First-principles data

At the DFT (r2SCAN) level, Zn2ZrTiN4 (space group Pmc21) shows a high-frequency dielectric constant of 6.94, a lowest zone-center optical phonon frequency of 107 cm⁻¹, a maximum zone-center phonon frequency with LO-TO splitting of 792 cm⁻¹ and a mean polar phonon frequency of 405 cm⁻¹. At the r2SCAN+rVV10 level, MgTe₂ (space group Pnnm, No. 58) shows a density of 5.15 g cm⁻³, a formation energy with respect to competing phases of 45 meV/atom and a cohesive energy (E_coh) of 2.93 eV atom⁻¹. According to DFT (r2SCAN), TiBeGe (space group P63/mmc) (spin-orbit: if heavy) has a line resistivity at 8 nm linewidth and 300 K (square cross-section, r2SCAN with any spin-orbit coupling correction) of 44.0 μΩ·cm. At the DFT (r2SCAN) level, In₂WO₆ (space group P321, No. 150) shows a formation energy from the elements of -2.1 eV atom⁻¹. At the DFT (r2SCAN) level, NbF₃ (space group Pm-3m, No. 221) shows a cell volume per atom of 18 Å3/atom. According to hybrid DFT (HSE06), LaInSe₂ (space group Amm2, No. 38) has a computed Eg of 0.3 eV. At the DFT (r2SCAN) level, CsTi2SbO6 (space group R3) shows a magnetic moment of 0.0 μB per atom. At the DFT (r2SCAN) level, the (20-23) facet of ordered Ta₀.₅Nb₀.₅B₂ (space group P6/mmm, No. 191) shows a surface energy of 2.2 J m⁻². At the the Bethe-Salpeter equation (on r2SCAN's bands) level, HfTiSn₂O₆ (space group R3, No. 146) (gap: G0W0) shows a BSE-calculated electron–hole binding energy of the lowest-lying spin-singlet exciton of 0.353 eV, a splitting between the lowest singlet exciton and the first bright exciton of 0.000 meV, an E(first non-dark singlet) − E(S1) of 0.000 meV, a total oscillator strength f_tot of the first bright exciton of 0.40 per nm³, a f_osc (first bright exciton, optimal polarization) of 0.6 per nm³ and an E(S1) − E(T1) of 27.7 meV. According to DFT (r2SCAN), RbAg₂Au₃ (space group Cmmm, No. 65) has a computed Eg of 0.0 eV. According to DFT (r2SCAN), BiAsO₄ (space group I4₁/a, No. 88) has a magnetic moment of 0.0 μB per atom. At the Boltzmann equation in the hybrid HSE06 level, cubic Sc₂O₃ (space group Ia-3, No. 206) (temperature: 300) shows an average κL at room temperature (HSE06, BTE) of 14.22 W/m-K, a min. principal κL (300 K, BTE, HSE06) of 14.22 W/m-K, a lattice thermal conductivity anisotropy ratio κ_max/κ_min at room temperature (BTE, HSE06) of 1.00, a mean frequency-normalised phonon linewidth at room temperature from HSE06 Boltzmann transport of 1.20 % and an off-diagonal fraction κOD/κL at room temperature from phonon Boltzmann transport at the HSE06 level of 8.67 %. In the lab, it shows a thermal conductivity of 17 W/(m K) (bixbyite, 298 K). According to hybrid DFT (HSE06), PtSe (space group P4₂/mmc, No. 131) (temperature: 300) has a c-axis κl at room temperature obtained by solving the BTE at the HSE06 level of 43.71 W/m-K. According to r2SCAN, for the best-conducting or the mean polarisation, Bi2Te3-type In2Te3 (space group R-3m) has a photon energy at which the imaginary part of the interband dielectric function reaches 1 (highest-conductivity polarization or polarization average) of 0.30 eV. At the r2SCAN+U level, Cu3Ta7O19 (space group P63/m) shows a density of 8.60 g cm⁻³ and a formation energy with respect to competing phases of 9 meV/atom. According to hybrid DFT (HSE06), TlAl3Te5 (space group P213) has a computed Eg of 1.5 eV.